{"compound": "Cu2Ba2STeSe", "space_group": "Cm", "system": "-1% biaxial strain in the (001) plane", "method": "r2SCAN meta-GGA", "lowest ω_opt(Γ) (< 0 if imaginary) [cm⁻¹]": 49.86}